orthorhombic NaCN in Imm2, No. 44
functional: DFT-HSE06
magnetic moment: 0.0 μ_B/atom

monoclinic Ga2Ti7O6 in C2/m, No. 12
functional: r2SCAN+rVV10
ρ: 5.39 g cm⁻³
decomposition energy (negative if stable): -4 meV atom⁻¹
cohesive energy (E_coh): 6.24 eV per atom
density of states at the Fermi level: 0.33 per eV per atom

Na4NbS2F3 in R3m
functional: HSE06+D3
mean atomic volume: 14 Å³/atom

Ba2HfReO6 in Fm-3m, no spin
functional: DFT-r2SCAN
ρ: 8.90 g cm⁻³
cohesive energy (E_coh): 6.40 eV per atom
density of states at the Fermi level: 0.661 per eV per atom